Simulation summary

amorphous Ga-Zn-O with Ga:Zn = 1:1, Ga atom (bonded to 4 O; 3.44 Å from the defect) at an O vacancy holding one H (charge -1; as H on metal; the missing O was bonded to 2 Ga and 2 Zn; nearest metals Zn at 1.9 Å, Ga at 2.1 Å, Ga at 2.1 Å, Zn at 2.2 Å and Zn at 3.2 Å)
functional: HSE06 on r²SCAN geometries
remark: such values missed their lab check; a learned potential made the glass; metals trap two of the electrons, and in HSE06 such forms are almost never as stable as charge +1
⁷¹Ga quadrupole coupling constant (C_Q): 16.7 MHz

InAl7N8 [Cm], chromium substituting for indium (Cr_In), alloy with ordered site occupancies
functional: DD-RSH-CAM
remark: less sure for a partly filled d or f shell; this method missed its lab check
(+/0) defect level above the top of the valence band: 2.49 eV
(+/0) defect level below the bottom of the conduction band: 2.73 eV
(0/−) defect level above the top of the valence band: 3.94 eV
(0/−) defect level below the bottom of the conduction band: 1.29 eV

pseudomorphic Rh on monolayer h-BN
functional: GGA-PBEsol
remark: the same calculation in r2SCAN+rVV10 missed its lab check on wetting
energy per atom to add ML 1, referenced to strain-free bulk metal (negative if wetting): 1.88 eV
layer-resolved formation energy per atom, ML 2, relative to unstrained bulk metal: 0.05 eV
layer-resolved formation energy per atom, ML 3, relative to unstrained bulk metal: 0.39 eV
areal energy cost of depositing the first monolayer from the bulk metal (negative if favorable): 5.56 J m-2
Eb(1 ML) = (E_slab + N E_atom − EML/slab)/N: 4.79 eV

gas-phase dissociative ionization e⁻ + B(O)Me → BMe⁺ + O + 2 e⁻
functional: r²SCAN-D4//ωB97X-D3(BJ)
remark: not checked against measurements
0 K thermochemical limit for the reaction: 17.80 eV

gaseous Mo(NH2), name: amidomolybdenum
functional: binary-encounter-Bethe (BEB) theory on Hartree-Fock orbitals with an ωB97M-V threshold
remark: not checked against measurements; Hartree-Fock's electronic state may differ from DFT's; a structure keeps a stray imaginary mode
electron-impact total ionization cross section (TICS) at 8 eV: 0.288 Å²
electron-impact total ionization cross section (TICS) at 10 eV: 0.925 Å²
electron-impact total ionization cross section (TICS) at 12 eV: 1.84 Å²
electron-impact total ionization cross section (TICS) at 15 eV: 3.20 Å²
electron-impact total ionization cross section (TICS) at 20 eV: 5.11 Å²
electron-impact total ionization cross section (TICS) at 30 eV: 7.28 Å²

polar orthorhombic ZrO2, molybdenum substituting for zirconium (Mo_Zr)
functional: r²SCAN
QTAIM charge of the Mo atom with the defect in the -4 charge state: 0.98 e

isolated Y⁰–Ru⁰ atom pair, lowest-energy state found, with respect to the isolated atoms
functional: scalar-relativistic PBE0
remark: not checked against measurements
interatomic potential energy U(r) at r = 0.3 Å: 10305.4 eV
interatomic potential energy U(r) at r = 0.35 Å: 6981.4 eV
interatomic potential energy U(r) at r = 0.4 Å: 4969.1 eV
interatomic potential energy U(r) at r = 0.45 Å: 3490.6 eV
interatomic potential energy U(r) at r = 0.5 Å: 2504.6 eV
interatomic potential energy U(r) at r = 0.6 Å: 1401.2 eV

Re(0001) + 1.0 Br nm⁻² (terrace), etch step *Re + *Br → ReBr(g) (the Re is an adatom, and takes Br from the terrace), cell area 1.05 nm²
functional: RPBE//r²SCAN+rVV10
remark: not checked against measurements
reaction energy with the adsorbed products as the final state: 0.19 eV
E(adsorbed product, lowest form found) − E(reactant state): -0.45 eV